Simulation summary

| crystal | system | functional | remark | Fermi-contact term A_iso for Cu-63, atom of highest spin density, q = -2 [MHz] |
|---|---|---|---|---|
| Cu on Si's site near the interface of pseudomorphic Si0.75Ge0.25 on Si(001) | 2.0 Å into the Si from interface 1, at a site bonded to 4 Si | HSE06 | one site in one model; this method missed its lab check | -46.0 |